Computed values

compound, space group, case, method, remark, result
Co1 O6 Ru1 Sr1, No. 149, "neutral O vacancy, 27-atom supercell, elemental reference states", AM05, doubtful: it includes the strain energy of another functional's geometry, formation energy 2.28 eV
monoclinic ZnWO4, -, "Sc on the Zn site, doped with 12.5% scandium", r2SCAN, -, lattice constant a 4.692 Å; lattice constant b 5.724 Å; lattice constant c 4.933 Å; mean distance from the doped site to its 6 nearest neighbours 2.108 Å; change in volume per atom 0.772 %
Fe1 Mn1 Sn1 Ta1, No. 216, "(110)-oriented surface, 10.7 Å slab", PBEsol, doubtful, surface energy 2.19 J/m2
rutile MoO2, P42/mnm, "(110) surface, 13.1 Å film", HSE06, -, calculated band gap 0.00 eV
La4YCu5, P4/mmm, "(110) surface, 10.0 Å film", r2SCAN, -, mean distance to the nearest neighbour 2.878 Å; distance between the film's outermost nuclei 8.019 Å; shortest distance between two atoms 2.757 Å
Ga1 Hf2 Si1 Ta2, No. 5, -, PET-OMat-S (machine-learned potential), -, elastic Debye temperature 336.5 K
Hf3 Se8 Ta1, No. 164, "neutral Ta antisite on the Hf site (site 2 of 2), cell size N_atoms = 36", LDA, -, density of states within about 0.4 eV of the Fermi level 0.339 states/eV per atom
Sc2NiAs, -, "(010) film, about 9 Å thick (on the ordered crystal's own axes)", HSE06, "doubtful: the cells may be in different spin or electronic states, so their differences needn't come from the stated change", work function 3.95 eV
Bi2 Pd3 S2, No. 12, "Ni on the Pd site (site 2 of 3), 1 out of 12", PBEsol, -, substitution energy 0.14 eV
Ag1 Ba1 Sb1, No. 109, "(100)-oriented surface, 7.1 Å slab", r2SCAN, -, work function 3.33 eV
Au2 La2 Ni1, No. 12, -, PET-OMat-S (machine-learned potential), -, volume 24.5 Å³/atom
AcBr2I, Cmcm, -, TASK, -, electron effective mass 0.70 m_e
Sr2YS3, P-3m1, "neutral Y vacancy, 24-atom cell", r2SCAN+SOC, -, density of states within about 0.4 eV of the Fermi level 0.172 states/eV per atom
L10 VIr, P4/mmm, "Rh substituting for Ir, 1 in 16", r2SCAN, -, lattice constant a 2.738 Å; lattice constant c 3.637 Å; change in volume per atom -0.093 %
Cu1 Mn1 Pd14, No. 123, "neutral Pd vacancy (site 3 of 5), 32-atom supercell, elemental reference states", r2SCAN, -, formation energy 1.44 eV
Fe6 Si1, No. 166, "Cr on the Fe site (next to 8 Fe), 1 out of 24", PET-OMat-S (machine-learned potential), -, substitution energy 0.33 eV
Al18 Ni3 Ta1 Ti2, No. 5, -, r2SCAN+rVV10, doubtful: it includes the strain energy of another functional's geometry, energy of mixing from TiNiAl6 and TaNiAl6 in the C2 structure 0.798 meV/atom
Al1 In2 N3, No. 164, "(11-20)-oriented surface, 7.9 Å slab", HISS, -, electron affinity 4.69 eV
Ga4 Nb5, No. 193, "Si on the Ga site (9-fold site), 1 out of 16", r2SCAN+SOC, doubtful: it includes the strain energy of another functional's geometry, substitution energy -0.62 eV
ordered ScTe0.5S0.5, No. 160, -, LDA, "doubtful: the average over energy may be far from the value at the Fermi level itself, and can even change the other way", density of states within about 0.4 eV of the Fermi level 0.401 states/eV per atom
bct Sn, No. 139, "(001)-oriented surface, 16.9 Å slab", optB86b-vdW, -, density of states within about 0.2 eV of the Fermi level 0.499 states/eV per atom
In2 Ir1 Mg4 Pt1, No. 187, "(11-20)-oriented surface, 9.2 Å slab", PBEsol, doubtful, density of states within about 0.2 eV of the Fermi level 0.515 states/eV per atom
Hf2CSi, P63/mmc, -, HSE06, -, density of states within about 0.4 eV of the Fermi level 0.300 states/eV per atom
W4Mo3, C2/m, "(001) surface, 15.6 Å film", r2SCAN, -, mean distance to the nearest neighbour 2.657 Å; distance between the film's outermost nuclei 14.48 Å; shortest distance between two atoms 2.555 Å